| formula | case | method | remark | energy of the solute at its most stable segregation site minus that on a substitutional site in bulk NiAl [eV] |
|---|---|---|---|---|
| Zr substituting for Al at the Σ5 (310)[001] symmetric tilt grain boundary in NiAl with the CsCl structure | areal solute density 1/0.78 nm⁻² | r2SCAN meta-GGA | not checked against measurements | -0.99 |